Simulation summary

formula & functional & remark & result \\
\hline
migration of Ti atoms through the bulk ruthenium lattice & DFT-r2SCAN & this method missed its lab check & energy of the substitutional Ti above the most stable state of Ti there 0.00 eV; energy of the pair of substitutional Ti and a vacancy on Ru sites above the most stable state of Ti there 2.77 eV \\
Ti diffusion in the Σ9 symmetric tilt grain boundary of fcc Ir with (221) boundary plane and [1$\bar{1}$0] tilt axis & DFT-PBEsol & the same calculation in r2SCAN missed its lab check & energy of the substitutional Ti above the most stable state of Ti there 0.00 eV; energy of the pair of substitutional Ti and a vacancy on Ir sites above the most stable state of Ti there 1.55 eV; energy of the Ti interstitial or interstitialcy above the most stable state of Ti there 2.96 eV \\